Simulation summary

Q: What does HSE06+SOC give for holes in Sr2MgWN4 (Pmmn)?
A: The Seebeck coefficient α for a doping density of 1e+18/cm³ at 300 K is 618 μV/K, the Seebeck coefficient α for a doping density of 1e+19/cm³ at 300 K is 423 μV/K, the Seebeck coefficient α for a doping density of 1e+20/cm³ at 300 K is 246 μV/K and the Seebeck coefficient α for a doping density of 1e+21/cm³ at 300 K is 112 μV/K.

Q: What does r2SCAN+SOC give for p-type carriers in Y₃GaO₆ (Cmc2₁, No. 36)?
A: The Seebeck coefficient α for a doping density of 1e+18/cm³ at 600 K is 727 μV/K, the Seebeck coefficient α for a doping density of 1e+19/cm³ at 600 K is 529 μV/K, the Seebeck coefficient α for a doping density of 1e+20/cm³ at 600 K is 330 μV/K and the Seebeck coefficient α for a doping density of 1e+21/cm³ at 600 K is 136 μV/K.

Task: estimate the r2SCAN meta-GGA result for LaBiCu₂O₂Se₂ (P4mm, No. 99).
Answer: elastic stiffness constant C11 160 GPa, elastic stiffness constant C12 52.8 GPa, elastic stiffness constant C13 57.0 GPa, elastic stiffness constant C33 99.9 GPa, elastic stiffness constant C44 16.0 GPa and elastic stiffness constant C66 39.8 GPa

Q: What does r2SCAN meta-GGA give for Nb₃Se₄ (P6₃/m, No. 176) (for T = 300 K) (remark: metallic, and in good metals electrons carry most of the heat; the lattice part leaves out scattering by electrons, so may be too high)?
A: The electronic heat conductivity λ_e at 300 K by the Wiedemann–Franz–Lorenz law is 1.9 W/m-K, the lattice thermal conductivity (κ_l) along [100] is 3.0 W/m-K, the κ_L along b is 3.0 W/m-K and the lattice part of the thermal conductivity along c is 8.3 W/m-K.

Q: What does r2SCAN meta-GGA give for orthorhombic strontium stannate (Pnma, No. 62)?
A: The average on-site harmonic force constant for strontium is 114 N/m, the average on-site harmonic force constant for tin is 428 N/m and the average on-site harmonic force constant for oxygen is 183 N/m.

Q: What does HSE06+SOC give for electron carriers in MgZn₃W₄O₁₆ (P2, No. 3)?
A: The maximum PF/τ at 300 K is 5.4 ×10¹⁰ W/(m K² s), the maximum PF/τ at 600 K is 13 ×10¹⁰ W/(m K² s) and the maximum PF/τ at 900 K is 17 ×10¹⁰ W/(m K² s).

Task: estimate the r2SCAN+SOC result for electron carriers in ZnHfN₂ (I4₁/amd, No. 141).
Answer: Seebeck coefficient α for a doping density of 1e+18/cm³ at 900 K -583 μV/K, Seebeck coefficient α for a doping density of 1e+19/cm³ at 900 K -386 μV/K, Seebeck coefficient α for a doping density of 1e+20/cm³ at 900 K -198 μV/K and Seebeck coefficient α for a doping density of 1e+21/cm³ at 900 K -74 μV/K

Task: estimate the HSE06+SOC result for p-type carriers in trigonal K₃NaCr₂O₈.
Answer: maximum PF/τ at 300 K 23 ×10¹⁰ W/(m K² s), maximum PF/τ at 600 K 27 ×10¹⁰ W/(m K² s) and maximum PF/τ at 900 K 26 ×10¹⁰ W/(m K² s)